rhombohedral CaZrBi2 (No. 166) by TPSS → density of states within about 0.2 eV of the Fermi level 0.270 states/eV per atom, mean Fermi velocity 5.708 10⁵ m/s
orthorhombic Al2Cu (No. 71) by DFT (PBE) → density of states within about 0.2 eV of the Fermi level 0.345 states/eV per atom, mean Fermi velocity 10.82 10⁵ m/s, Drude plasma energy (mean over directions) 9.724 eV, resistivity times mean free path, ρλ (mean over directions) 6.693 10⁻¹⁶ Ω m²
cubic perovskite BaNbO3 (Pm-3m), -3% biaxial strain in the (001) plane by DFT (PBE) → density of states within about 0.2 eV of the Fermi level 0.232 states/eV per atom, energy relative to the unstrained cell 31.49 meV/atom, mean in-plane stress, positive in tension -12.72 GPa
rhombohedral Sr2Cd4TlIn (No. 166) by DFT (PBE) → density of states within about 0.2 eV of the Fermi level 0.393 states/eV per atom
CuGaO2 (P3m1), at 4 GPa by DFT (r2SCAN) → density of states within about 0.2 eV of the Fermi level 0.338 states/eV per atom, mean Fermi velocity 1.489 10⁵ m/s, spin polarisation near the Fermi level -56.52 %, largest spin moment on one atom 0.155 μB
monoclinic ordered IrGe0.25Si0.75 (No. 6) by DFT (PBEsol) → density of states within about 0.2 eV of the Fermi level 0.494 states/eV per atom
tetragonal NbW3 (No. 123) by DFT (PBEsol) → density of states within about 0.2 eV of the Fermi level 0.379 states/eV per atom, mean Fermi velocity 8.013 10⁵ m/s
orthorhombic PdPtOTe (No. 25) by DFT (r2SCAN) (remark: doubtful) → density of states within about 0.2 eV of the Fermi level 0.096 states/eV per atom
trigonal ordered Ge1.5Si0.5C (No. 156), at 0.5 GPa by SCAN → density of states within about 0.2 eV of the Fermi level 0.267 states/eV per atom
tetragonal AgCu (No. 123), -1.5% uniaxial strain parallel to [001] by DFT (r2SCAN) → density of states within about 0.2 eV of the Fermi level 0.282 states/eV per atom, mean Fermi velocity 10.52 10⁵ m/s
orthorhombic AuCd4 (No. 68) by DFT (r2SCAN) (remark: doubtful) → density of states within about 0.2 eV of the Fermi level 0.307 states/eV per atom
hcp Cu (P63/mmc) by DFT (r2SCAN) → density of states within about 0.2 eV of the Fermi level 0.308 states/eV per atom, mean Fermi velocity 10.44 10⁵ m/s